Calculated properties

r²SCAN+rVV10 predicts that glassy Se0.71Si0.29 (remark: a learned potential made the glass; this method failed its lab check; its conductivities tend to be low) has an Allen–Feldman κ at 100 K of 0.123 W/(m·K), an Allen–Feldman κ at 150 K of 0.137 W/(m·K), an Allen–Feldman κ at 200 K of 0.146 W/(m·K), an Allen–Feldman κ at 250 K of 0.152 W/(m·K), an Allen–Feldman κ at 400 K of 0.160 W/(m·K) and an Allen–Feldman κ at 500 K of 0.162 W/(m·K).

r²SCAN+rVV10 predicts that glassy silicon oxynitride (SiO1.634N0.244) (remark: a learned potential made the glass; this method failed its lab check; its conductivities tend to be low) has an Allen–Feldman κ at 100 K of 0.459 W/(m·K), an Allen–Feldman κ at 150 K of 0.664 W/(m·K), an Allen–Feldman κ at 200 K of 0.810 W/(m·K), an Allen–Feldman κ at 250 K of 0.916 W/(m·K), an Allen–Feldman κ at 400 K of 1.11 W/(m·K) and an Allen–Feldman κ at 500 K of 1.18 W/(m·K).

r²SCAN+rVV10 predicts that glassy silicon aluminum barium oxynitride (Si0.65Al0.23Ba0.12O1.306N0.306) (remark: a learned potential made the glass; this method failed its lab check; its conductivities tend to be low) has an Allen–Feldman κ at 100 K of 0.403 W/(m·K), an Allen–Feldman κ at 150 K of 0.587 W/(m·K), an Allen–Feldman κ at 200 K of 0.719 W/(m·K), an Allen–Feldman κ at 250 K of 0.814 W/(m·K), an Allen–Feldman κ at 400 K of 0.982 W/(m·K) and an Allen–Feldman κ at 500 K of 1.04 W/(m·K).

r²SCAN+rVV10 predicts that glassy Si0.58Al0.33B0.09O1.79 (remark: a learned potential made the glass; this method failed its lab check; its conductivities tend to be low) has an Allen–Feldman κ at 100 K of 0.433 W/(m·K), an Allen–Feldman κ at 150 K of 0.620 W/(m·K), an Allen–Feldman κ at 200 K of 0.754 W/(m·K), an Allen–Feldman κ at 250 K of 0.853 W/(m·K), an Allen–Feldman κ at 400 K of 1.03 W/(m·K) and an Allen–Feldman κ at 500 K of 1.09 W/(m·K).

r²SCAN+rVV10 gives amorphous Al73La27 oxynitride with 47% N (remark: a learned potential made the glass; this method failed its lab check; its conductivities tend to be low) an Allen–Feldman κ at 100 K of 0.369 W/(m·K), an Allen–Feldman κ at 150 K of 0.563 W/(m·K), an Allen–Feldman κ at 200 K of 0.712 W/(m·K), an Allen–Feldman κ at 250 K of 0.821 W/(m·K), an Allen–Feldman κ at 400 K of 1.00 W/(m·K) and an Allen–Feldman κ at 500 K of 1.06 W/(m·K).

r²SCAN+rVV10 gives glassy SnZnOx (Sn:Zn = 55:45) (remark: a learned potential made the glass; this method failed its lab check; its conductivities tend to be low) an Allen–Feldman κ at 600 K of 0.932 W/(m·K).

r²SCAN+rVV10 predicts that glassy Se-Ag (10 at.% Ag, balance Se) (remark: a learned potential made the glass; this method failed its lab check; its conductivities tend to be low) has an Allen–Feldman κ at 600 K of 0.150 W/(m·K).

r²SCAN+rVV10 gives glassy Ge0.43S0.4Te0.17 (remark: a learned potential made the glass; this method failed its lab check; its conductivities tend to be low) an Allen–Feldman κ at 600 K of 0.189 W/(m·K).

r²SCAN+rVV10 predicts that glassy Ti0.62Nb0.24La0.14O2.05 (remark: a learned potential made the glass; this method failed its lab check; its conductivities tend to be low) has an Allen–Feldman κ at 600 K of 1.16 W/(m·K).

r²SCAN+rVV10 gives glassy Hf0.74La0.17Si0.09O1.92 (remark: a learned potential made the glass; this method failed its lab check; its conductivities tend to be low) an Allen–Feldman κ at 600 K of 0.904 W/(m·K).

r²SCAN+rVV10 gives glassy Te0.72Sb0.28 (remark: a learned potential made the glass; this method failed its lab check; its conductivities tend to be low) an Allen–Feldman κ at 100 K of 0.148 W/(m·K), an Allen–Feldman κ at 150 K of 0.154 W/(m·K), an Allen–Feldman κ at 200 K of 0.157 W/(m·K), an Allen–Feldman κ at 250 K of 0.158 W/(m·K), an Allen–Feldman κ at 400 K of 0.159 W/(m·K) and an Allen–Feldman κ at 500 K of 0.159 W/(m·K).

r²SCAN+rVV10 gives amorphous Hf51Y28Al21 oxynitride with 47% N (remark: a learned potential made the glass; this method failed its lab check; its conductivities tend to be low) an Allen–Feldman κ at 100 K of 0.377 W/(m·K), an Allen–Feldman κ at 150 K of 0.513 W/(m·K), an Allen–Feldman κ at 200 K of 0.619 W/(m·K), an Allen–Feldman κ at 250 K of 0.698 W/(m·K), an Allen–Feldman κ at 400 K of 0.828 W/(m·K) and an Allen–Feldman κ at 500 K of 0.869 W/(m·K).

r²SCAN+rVV10 gives glassy Zr0.55Ta0.21Al0.17Lu0.07O1.98 (remark: a learned potential made the glass; this method failed its lab check; its conductivities tend to be low) an Allen–Feldman κ at 100 K of 0.429 W/(m·K), an Allen–Feldman κ at 150 K of 0.612 W/(m·K), an Allen–Feldman κ at 200 K of 0.747 W/(m·K), an Allen–Feldman κ at 250 K of 0.845 W/(m·K), an Allen–Feldman κ at 400 K of 1.01 W/(m·K) and an Allen–Feldman κ at 500 K of 1.06 W/(m·K).

r²SCAN+rVV10 gives glassy Ta0.52Ga0.26Zn0.22O1.91 (remark: a learned potential made the glass; this method failed its lab check; its conductivities tend to be low) an Allen–Feldman κ at 600 K of 0.852 W/(m·K).

r²SCAN+rVV10 predicts that glassy Y0.71Si0.29O1.65 (remark: a learned potential made the glass; this method failed its lab check; its conductivities tend to be low) has an Allen–Feldman κ at 600 K of 0.927 W/(m·K).

r²SCAN+rVV10 predicts that glassy hafnium zirconium oxide (Hf0.95Zr0.05O2) (remark: a learned potential made the glass; this method failed its lab check; its conductivities tend to be low) has an Allen–Feldman κ at 600 K of 1.03 W/(m·K).